Calculated properties

## ZnEt2 adsorbed on Si0.5Ge0.5(100)-(2×1), with one H on each dimer atom, coverage 0.82 per nm², reacted: split into ZnC2H5 (on Ge) and C2H5 (on Si), 1 Zn-C bond opened
r2SCAN+rVV10 results
remark: not checked against measurements; one random arrangement of the alloy; other products may be lower
reactive adsorption energy from the gas (negative if exothermic): -1.01 eV